Computed values

amorphous SiO2 surface with an OH density of 4.1 nm⁻², reaction [C2H3O2]* + HfCp2Cl2 → Cl* + [C2H3O2]Hf(C5H5)2Cl (HfCp2Cl2 = dichlorobis(cyclopentadienyl)hafnium) at a full inhibitor layer of acetic acid (bound by AcOH + OH* → C2H3O2* + H2O; 3.4 per nm²), less one molecule per cell,, 1.45 nm² supercell, gas pressure 10 Pa; transition-state theory on HSE06-D3(BJ)//r2SCAN+rVV10 (remark: not checked against measurements; one patch of a glass that a learned potential made; the slab has a lower form; with estimated vibrations); log10 of the site-normalized net reaction rate in s⁻¹ at 150 °C, with competing channels neglected: -19.8; log10 of the site-normalized net reaction rate in s⁻¹ at 250 °C, with competing channels neglected: -16.5; log10 of the site-normalized net reaction rate in s⁻¹ at 350 °C, with competing channels neglected: -14.2